{"formula": "V4ZrS10", "sg": "#164", "case": "-3% (0001) biaxial strain, out-of-plane dimension fixed", "xc": "r2SCAN+rVV10", "electronic DOS in a window of about ±0.4 eV centered on the Fermi energy [states/eV per atom]": 0.450, "spin polarization near the Fermi level [%]": 65.03, "largest on-site spin moment [μ_B]": 1.152, "strain energy [meV per atom]": 20.95, "mean biaxial stress (tension positive) [GPa]": -5.985}
{"formula": "SnReS3Se", "sg": "C2/m", "xc": "rev-vdW-DF2", "electronic DOS in a window of about ±0.4 eV centered on the Fermi energy [states/eV per atom]": 0.307}
{"formula": "YPdSb2", "sg": "P4/nmm", "xc": "GGA-PBEsol", "electronic DOS in a window of about ±0.4 eV centered on the Fermi energy [states/eV per atom]": 0.546, "shear modulus (VRH average) [GPa]": 31.43, "isotropic Young's modulus in the Voigt–Reuss–Hill (VRH) scheme [GPa]": 83.01, "C11 [GPa]": 112.1, "C12 [GPa]": 52.26, "C13 [GPa]": 63.56}
{"formula": "HfZr3STe7", "sg": "#156", "case": "ε_biax = -0.8% in the (0001) plane", "xc": "MVS", "electronic DOS in a window of about ±0.4 eV centered on the Fermi energy [states/eV per atom]": 0.204}
{"formula": "Sr3Ta2TiO9", "sg": "#164", "case": "-2.4% axial strain in the [11-20] direction", "xc": "PBEsol+D3(BJ)-ATM", "electronic DOS in a window of about ±0.4 eV centered on the Fermi energy [states/eV per atom]": 0.211, "strain energy [meV per atom]": 5.231, "uniaxial stress (+ tensile, − compressive) [GPa]": -5.648}
{"formula": "ZrMoSe2Te2", "sg": "#164", "case": "same cell size and shape as HfZrSe2Te2", "xc": "HSE", "electronic DOS in a window of about ±0.4 eV centered on the Fermi energy [states/eV per atom]": 0.361}
{"formula": "Ni2Se3S", "sg": "#12", "case": "C2/m ordering, 33% unlike pairs", "xc": "r2SCAN+D3(BJ)", "electronic DOS in a window of about ±0.4 eV centered on the Fermi energy [states/eV per atom]": 0.448, "relative energy vs. the C2/m ordering with 42% heteroatomic pairs [meV per atom]": 1.011}
{"formula": "ZrCo6Ge4Si2", "sg": "#187", "case": "ε_biax = +1% in the (0001) plane", "xc": "GGA-PBEsol", "electronic DOS in a window of about ±0.4 eV centered on the Fermi energy [states/eV per atom]": 0.704, "strain energy [meV per atom]": 2.768, "mean biaxial stress (tension positive) [GPa]": 3.613}